Simulation summary

Q: What does DFT-r2SCAN give for Ta2NbAsN2 (No. 38) (remark: without LO-TO splitting)?
A: The highest Γ-point phonon frequency is 510 1/cm.

Q: What does MS1 give for TiCu3 (Pm-3m)?
A: The D(E) averaged from about 0.2 eV below to about 0.2 eV above EF is 1.212 states/eV per atom, the mean carrier speed at the Fermi energy is 2.773 10⁵ m/s, the spin polarization P close to the Fermi level is 43.80 % and the maximum local spin moment is 0.912 Bohr magnetons.

Q: What does DFT-PBEsol give for BaPbTe2 (R-3m)?
A: The static εr is 26.0.

Task: estimate the DFT-r2SCAN result for K2PtS2 (No. 36) (at 2 GPa).
Answer: frequency of the lowest Γ-point optical mode (negative values denote imaginary frequencies) 23.17 1/cm, direction-averaged optical dielectric constant 4.940 and direction-averaged n(0) 2.223

Q: What does DFT-r2SCAN give for CoRh2In (No. 225)?
A: The volume is 14.7 Å³/atom.

Task: estimate the DFT-r2SCAN result for Ba6CoNi2Ge3 (No. 8) (remark: doubtful).
Answer: maximum local spin moment 1.818 Bohr magnetons and energy relative to the composition-weighted average of Ba2NiGe and Ba2CoGe in their R3m forms -9.592 meV per atom

Q: What does DFT-PBEsol give for In3AlP4 (No. 121) (remark: without LO-TO splitting)?
A: The highest Γ-point phonon frequency is 414 1/cm.

Q: What does DFT-HSE06 give for HfMn3P2 (No. 107)?
A: The magnetization M is 1.90 μB per atom.

Task: estimate the DFT-PBEsol result for CsMg2Cd2As3 (No. 47).
Answer: volume 26.6 Å³/atom

Task: estimate the DFT-PBEsol result for ZrTe (No. 187).
Answer: D(E) averaged from about 0.2 eV below to about 0.2 eV above EF 0.149 states/eV per atom

Q: What does DFT-PBEsol give for Au3Cu (Pm-3m) (-2% biaxial strain in the (110) plane) (remark: without LO-TO splitting)?
A: The highest Γ-point phonon frequency is 181 1/cm.

Q: What does r²SCAN+D3(BJ) give for POFCl2 (No. 14)?
A: The volume is 21.1 Å³/atom.

Task: estimate the DFT-r2SCAN result for Ba2AlBiO6 (No. 225) (remark: doubtful: the gap is so narrow that the bands may be inverted).
Answer: harmonic mean of the directional hole effective masses 1.006 m₀

Task: estimate the PET-OMAD-S (machine-learned potential) result for Ti4C2SbP (No. 187) (remark: without LO-TO splitting).
Answer: highest Γ-point phonon frequency 592 1/cm

Task: estimate the BEEF-vdW result for RuAu3 (P-6m2).
Answer: D(E) averaged from about 0.2 eV below to about 0.2 eV above EF 0.659 states/eV per atom, mean carrier speed at the Fermi energy 5.514 10⁵ m/s, spin polarization P close to the Fermi level -26.36 % and maximum local spin moment 1.259 Bohr magnetons

Q: What does DFT-PBEsol give for Mg5SSe4 (No. 71)?
A: The harmonic mean of the directional hole effective masses is 0.565 m₀, the VRH shear modulus G is 46.22 GPa, the E_VRH is 113.0 GPa, the νH is 0.222 and the longitudinal sound speed in the polycrystalline material is 5.707 km/s.